First-principles data

formula, symmetry, case, theory, remark, result
WSnS4, #59, "sheet, 4 layers", HSE06, -, D(E) averaged from about 0.2 eV below to about 0.2 eV above EF 0.183 states/eV per atom
YNi4GaAl2, #166, -, HISS, -, D(E) averaged from about 0.2 eV below to about 0.2 eV above EF 0.280 states/eV per atom
Pt3Ni4, #160, "(11-20) surface plane, 5.3 Å film", PBEsol, -, D(E) averaged from about 0.2 eV below to about 0.2 eV above EF 1.922 states/eV per atom; spin polarisation near the Fermi level -62.27 %; highest spin moment of any atom 0.936 Bohr magnetons
U2RuC2, I4/mmm, "(001) surface, 12.3 Å film", PBEsol, -, D(E) averaged from about 0.2 eV below to about 0.2 eV above EF 1.456 states/eV per atom; highest spin moment of any atom 0.814 Bohr magnetons
La5PSe4, I4/mmm, "(100) surface, 8.5 Å film", r²SCAN, -, D(E) averaged from about 0.2 eV below to about 0.2 eV above EF 0.595 states/eV per atom
CoPt2Cu2, #160, "(11-20) surface plane, 8.0 Å film", PBEsol, -, D(E) averaged from about 0.2 eV below to about 0.2 eV above EF 0.890 states/eV per atom; spin polarisation near the Fermi level -46.08 %; highest spin moment of any atom 1.982 Bohr magnetons
Ir4Co5, -, "(110) film, about 11 Å thick ({100} on the underlying cubic axes)", HSE06, -, D(E) averaged from about 0.2 eV below to about 0.2 eV above EF 0.466 states/eV per atom; spin polarisation near the Fermi level -2.38 %; highest spin moment of any atom 2.231 Bohr magnetons
Sc2ZrGa2, -, "(101) film, about 12 Å thick (on the ordered crystal's own axes), with Al for the outermost Ga", HISS, -, D(E) averaged from about 0.2 eV below to about 0.2 eV above EF 0.669 states/eV per atom
Zr3IrGa5, P-62m, "(10-10) surface, 17.2 Å film", BEEF-vdW, -, D(E) averaged from about 0.2 eV below to about 0.2 eV above EF 0.352 states/eV per atom
La3NiSn, #194, -, v2-sregTM, -, D(E) averaged from about 0.2 eV below to about 0.2 eV above EF 1.098 states/eV per atom
Co2PtNi2, -, "(10-11) film, about 9 Å thick (on the ordered crystal's own axes), with Pd for the outermost Co", LDA, -, D(E) averaged from about 0.2 eV below to about 0.2 eV above EF 1.386 states/eV per atom; spin polarisation near the Fermi level -59.90 %; highest spin moment of any atom 1.766 Bohr magnetons
TaNbIn, I4mm, -, PBEsol, -, D(E) averaged from about 0.2 eV below to about 0.2 eV above EF 0.752 states/eV per atom; ⟨vF⟩ 3.644 10⁵ m/s; G_VRH 75.56 GPa; Young's modulus (Voigt–Reuss–Hill average) 194.4 GPa; C11 221.4 GPa; C12 156.0 GPa
YSc4, #139, "(110) surface plane, 9.3 Å film", LDA, -, D(E) averaged from about 0.2 eV below to about 0.2 eV above EF 2.577 states/eV per atom
PdNiGe, #189, "(10-10) surface plane, 10.8 Å film", r²SCAN+rVV10, -, D(E) averaged from about 0.2 eV below to about 0.2 eV above EF 0.416 states/eV per atom
Ti6In2N, #225, "(111) surface plane, 19.1 Å film", vdW-DF2, -, D(E) averaged from about 0.2 eV below to about 0.2 eV above EF 1.430 states/eV per atom
Hf5RhSb2, #140, "(101) surface plane, 12.2 Å film", HSE06, -, D(E) averaged from about 0.2 eV below to about 0.2 eV above EF 0.638 states/eV per atom
NiCu3, #139, -, r²SCAN+rVV10, -, D(E) averaged from about 0.2 eV below to about 0.2 eV above EF 0.345 states/eV per atom
AgCuAl3, P-3m1, -, HSE06, -, D(E) averaged from about 0.2 eV below to about 0.2 eV above EF 0.221 states/eV per atom
NbVB, #139, "(001) surface plane, 6.5 Å film", PBEsol, -, D(E) averaged from about 0.2 eV below to about 0.2 eV above EF 0.706 states/eV per atom
Ir3Co, Imm2, "(100) surface, 4.0 Å film", HSE12s, -, D(E) averaged from about 0.2 eV below to about 0.2 eV above EF 0.381 states/eV per atom; spin polarisation near the Fermi level 23.82 %; highest spin moment of any atom 2.618 Bohr magnetons
Au2Ag2SnBi, #107, "(100) surface plane, 6.2 Å film", PBEsol, doubtful, D(E) averaged from about 0.2 eV below to about 0.2 eV above EF 0.261 states/eV per atom
Ca3Ir2Zn3, #63, "(001) surface plane, 22.2 Å film", PBEsol, -, D(E) averaged from about 0.2 eV below to about 0.2 eV above EF 0.326 states/eV per atom
MgSc2Se, #166, "(11-20) surface plane, 3.6 Å film", LDA, -, D(E) averaged from about 0.2 eV below to about 0.2 eV above EF 1.497 states/eV per atom
Ir3RhAl4, #139, -, optB88-vdW, -, D(E) averaged from about 0.2 eV below to about 0.2 eV above EF 0.295 states/eV per atom
W5Ir4Ni, P4/mmm, "(101) surface, 10.8 Å film", PBEsol, -, D(E) averaged from about 0.2 eV below to about 0.2 eV above EF 0.771 states/eV per atom
TaSe2, Cmce, "sheet, 3 layers", r²SCAN+D3(BJ), -, D(E) averaged from about 0.2 eV below to about 0.2 eV above EF 0.773 states/eV per atom
Y3Si, #62, "(010) surface plane, 9.0 Å film", HSE12s, -, D(E) averaged from about 0.2 eV below to about 0.2 eV above EF 0.893 states/eV per atom
CaTaIr, #129, "(100) surface plane, 4.5 Å film", PBEsol, -, D(E) averaged from about 0.2 eV below to about 0.2 eV above EF 1.324 states/eV per atom
CoPtNi2, #139, "(100) surface plane, 7.2 Å film", HSE06, -, D(E) averaged from about 0.2 eV below to about 0.2 eV above EF 0.250 states/eV per atom; spin polarisation near the Fermi level -37.78 %; highest spin moment of any atom 2.346 Bohr magnetons
ordered InAs0.2Sb0.8, #166, "(11-20) surface plane, 4.2 Å film", HSE12s, -, D(E) averaged from about 0.2 eV below to about 0.2 eV above EF 0.208 states/eV per atom
Au3In2Bi2, C2/m, -, PBEsol, -, D(E) averaged from about 0.2 eV below to about 0.2 eV above EF 0.396 states/eV per atom
TaNbMoP3, Amm2, -, OFR2, -, D(E) averaged from about 0.2 eV below to about 0.2 eV above EF 0.311 states/eV per atom